DFT results

According to DFT-PBEsol, Rb4PdPtCl8 (I4/mmm) has a ΔH_mix relative to Rb2PtCl4 (P4/mmm) and Rb2PdCl4 (P4/mmm) of -0.351 meV per atom.